cleavage of CHOH* into HCO* + H* on a D0₂₃ ZrAl3(110) slab terminated by Al by rev-vdW-DF2 => TS O···H distance (bond cleavage) 1.23 Å, magnitude of the imaginary vibrational wavenumber at the saddle point, slab kept rigid 1123 cm⁻¹, q_Bader(ads) at the TS -1.72 e, zero-point energy correction to the forward activation energy -0.16 eV
H2O2* → OOH* + H* on Rh(111) already carrying 11.9 × 10¹⁴ O adatoms/cm², surface cell area 1.01 nm² by rev-vdW-DF2 => TS O···H distance (bond cleavage) 1.51 Å, magnitude of the imaginary vibrational wavenumber at the saddle point, slab kept rigid 891 cm⁻¹, q_Bader(ads) at the TS -0.12 e, zero-point energy correction to the forward activation energy -0.21 eV
elementary step COH* → CO* + H* on the Al/Cu-terminated θ-CuAl2(101) surface by rev-vdW-DF2 => TS O···H distance (bond cleavage) 1.36 Å, magnitude of the imaginary vibrational wavenumber at the saddle point, slab kept rigid 1320 cm⁻¹, q_Bader(ads) at the TS -2.54 e, zero-point energy correction to the forward activation energy -0.17 eV
reaction CH3CH(CH3)OH* → CH3CH(CH3)O* + H* on Ru(0001) precovered with 2.9 TMM per nm², 1.02 nm² cell, tmm: trimethylenemethane by rev-vdW-DF2 => TS O···H distance (bond cleavage) 1.42 Å, magnitude of the imaginary vibrational wavenumber at the saddle point, slab kept rigid 1100 cm⁻¹, q_Bader(ads) at the TS -0.39 e, zero-point energy correction to the forward activation energy -0.23 eV